Computed values

1. LaBiO3 (#161), Co_Bi defect: the study of a defect (r²SCAN, against HSE06's band edges) defect's formation energy in mid-gap, under the growth that favours it 1.46 eV